DFT results

Ge (Cmcm), (001) surface, 6.6 Å film, hydrogen-capped; DFT-PBEsol; valence band maximum below the vacuum level 4.32 eV
2H-silicon carbide, (11-20)-oriented surface, H-terminated 6.2 Å slab; DFT-PBE; valence band maximum below the vacuum level 5.30 eV
wurtzite magnesium oxide, (11-20)-oriented surface, 6.6 Å thick film; DFT-r2SCAN; valence band maximum below the vacuum level 5.87 eV; vs measured: MgO (Fm-3m): ionisation energy 6.7 eV (MIES)
CdHgS2 (R3m), (11-20) surface, 6.2 Å film; DFT-PBEsol; valence band maximum below the vacuum level 5.70 eV
tetragonal hafnium oxide, (100)-oriented surface, 5.4 Å thick film; DFT-PBE; valence band maximum below the vacuum level 4.72 eV
γ-tellurium dioxide (P2_12_12_1), (001)-oriented surface, 17.6 Å thick film; r2SCAN+D3(BJ); valence band maximum below the vacuum level 7.23 eV
gallium selenide (GaSe), neutral Se monovacancy in a sheet, 36-atom simulation cell; DFT (LDA) (remark: doubtful); valence band maximum below the vacuum level 5.51 eV
Al6P3As2Sb (C2), (100) surface, 12.0 Å film; DFT-PBEsol; valence band maximum below the vacuum level 5.29 eV
alpha-quartz silica, (0001)-oriented surface, 7.3 Å thick film; PBEsol+D3; valence band maximum below the vacuum level 8.56 eV; vs measured: SiO2 (amorphous): ionisation energy 9.4 eV
Hf4Se3S5 (Cm), sheet, 2 layers; HSE06@PBE; valence band maximum below the vacuum level 6.36 eV
magnesium germanium nitride (MgGeN2) (P3m1), (11-20)-oriented surface, 6.4 Å thick film; DFT-HSE06; valence band maximum below the vacuum level 5.86 eV
hexagonal lithium peroxide, (11-20)-oriented surface, 6.3 Å thick film; PW91; valence band maximum below the vacuum level 4.39 eV